Compound & Symmetry & System & Functional & Result \\
\hline
Ti8Ni & I4/mmm & - & BLYP & D(E) averaged from about 0.2 eV below to about 0.2 eV above EF 1.847 states/eV per atom \\
MnPtCu2 & P4/mmm & at 2.5 GPa & DFT (r2SCAN) & D(E) averaged from about 0.2 eV below to about 0.2 eV above EF 0.217 states/eV per atom; mean Fermi velocity ⟨vF⟩ 7.811 10⁵ m/s; spin polarization P close to the Fermi level -11.61 %; maximum atom-resolved spin moment 4.152 μB \\
Hf2InTi2 & Pmmm, orthorhombic & - & DFT (LDA) & D(E) averaged from about 0.2 eV below to about 0.2 eV above EF 1.254 states/eV per atom \\
As2La2Pt & P63/mmc, hexagonal & (0001) in-plane biaxial strain of +3%, no out-of-plane cell relaxation & DFT (PBEsol) & D(E) averaged from about 0.2 eV below to about 0.2 eV above EF 0.116 states/eV per atom; energy relative to the unstrained structure 31.59 meV/atom; average in-plane stress (tensile positive) 6.475 GPa \\